Compound & Symmetry & Theory & Remark & Formation energy [eV/atom] \\
\hline
NbS$_6$Sn$_2$ & R-3 & r2SCAN+rVV10 & doubtful: it includes the strain energy of another functional's geometry & -0.73 \\